{"formula": "germanium monophosphide (GeP)", "case": "ultrathin sheet, bilayer, one layer rotated by 180°, P directly above Ge", "xc": "r2SCAN+D3(BJ)", "remark": "doubtful", "E_vac − E_CBM [eV]": 4.61}
{"formula": "Nb2Pd", "sg": "I4/mcm", "xc": "TM", "remark": "doubtful: it includes the strain energy of another functional's geometry", "formation enthalpy [eV atom⁻¹]": -0.06}
{"formula": "Fe3CuBi2Sb2Te4", "sg": "No. 1", "case": "2/2 superlattice", "xc": "HISS", "remark": "not the ground state", "total magnetic moment per atom [μB/atom]": 0.74}
{"formula": "Ta2Cr3Co", "sg": "No. 166", "xc": "SOGGA", "remark": "doubtful", "total magnetic moment per atom [μB/atom]": 0.16}